La3Au3Bi4 (space group I-43d) was studied in the study of doping limits (r2SCAN, against HSE06's band edges), where its E_CBM − E_pin for n-type doping equals -0.317 eV and its p-type Fermi level limit above E_v equals -0.32 eV.
Within the study of doping limits (r2SCAN+rVV10, against HSE06's band edges), GeAs4Te7 (space group P-3m1, No. 164) is found to have an E_CBM − E_pin for n-type doping of 0.547 eV and a p-type Fermi level limit above E_v of -0.02 eV.
MgZn2P2 (space group P-3m1, No. 164) was studied in the study of doping limits (r2SCAN, against HSE06's band edges), where its E_CBM − E_pin for n-type doping equals 0.23 eV, its p-type Fermi level limit above E_v equals -0.38 eV and its lower of the n-type and p-type doping limits equals -0.38 eV.
Au2Al2TeSe3 (space group C2, No. 5) was studied in the study of doping limits (r2SCAN+rVV10, against HSE06's band edges), where its E_CBM − E_pin for n-type doping equals 1.49 eV.
Within the study of doping limits (r2SCAN+rVV10, against HSE06's band edges), zinc-blende ZnS (space group F-43m, No. 216) is found to have an E_CBM − E_pin for n-type doping of 0.19 eV and a p-type Fermi level limit above E_v of -0.41 eV.
Cd3BeS4 (space group I-42m, No. 121) was studied in the study of doping limits (r2SCAN+rVV10, against HSE06's band edges), where its E_CBM − E_pin for n-type doping equals -0.29 eV, its p-type Fermi level limit above E_v equals 0.00 eV and its lower of the n-type and p-type doping limits equals -0.29 eV.
Within the study of doping limits (r2SCAN+rVV10, against HSE06's band edges), AgInGeSe4 (space group I-4, No. 82) is found to have an E_CBM − E_pin for n-type doping of 0.19 eV and a p-type Fermi level limit above E_v of 0.33 eV.
CuGe12Si16P3 (space group P1, No. 1) was studied in the study of doping limits (r2SCAN, against HSE06's band edges), where its E_CBM − E_pin for n-type doping equals 1.09 eV and its p-type Fermi level limit above E_v equals 0.38 eV.
Li2Ti6O13 (space group C2/m, No. 12) was studied in the study of doping limits (r2SCAN, against HSE06's band edges), where its E_CBM − E_pin for n-type doping equals 0.28 eV and its p-type Fermi level limit above E_v equals 2.21 eV.
Ga2GeSe (space group I-42d, No. 122) was studied in the study of doping limits (r2SCAN, against HSE06's band edges), where its E_CBM − E_pin for n-type doping equals 0.14 eV, its p-type Fermi level limit above E_v equals 0.14 eV and its lower of the n-type and p-type doping limits equals 0.14 eV.
TlIn5Se7 (space group P2_1/m, No. 11) was studied in the study of doping limits (r2SCAN+rVV10, against HSE06's band edges), where its E_CBM − E_pin for n-type doping equals -0.19 eV and its p-type Fermi level limit above E_v equals -0.04 eV.
La3InTe6 (space group Pnnm, No. 58) was studied in the study of doping limits (r2SCAN, against HSE06's band edges), where its E_CBM − E_pin for n-type doping equals -0.071 eV.
Within the study of doping limits (r2SCAN, against HSE06's band edges), Cu2InGaTe4 (space group I-4) is found to have an E_CBM − E_pin for n-type doping of 0.43 eV and a p-type Fermi level limit above E_v of -0.30 eV.
Within the study of doping limits (r2SCAN, against HSE06's band edges), pyrochlore La2Hf2O7 is found to have an E_CBM − E_pin for n-type doping of 0.81 eV, a p-type Fermi level limit above E_v of 1.17 eV and a lower of the n-type and p-type doping limits of 0.81 eV.
Within the study of doping limits (r2SCAN, against HSE06's band edges), InGa3N4 (space group Cm, No. 8) is found to have an E_CBM − E_pin for n-type doping of -1.43 eV, a p-type Fermi level limit above E_v of 0.44 eV and a lower of the n-type and p-type doping limits of -1.43 eV.
Within the study of doping limits (r2SCAN+rVV10, against HSE06's band edges), luzonite-type In3GaAs4 (space group P-43m, No. 215) is found to have an E_CBM − E_pin for n-type doping of -0.96 eV, a p-type Fermi level limit above E_v of -0.59 eV and a lower of the n-type and p-type doping limits of -0.96 eV.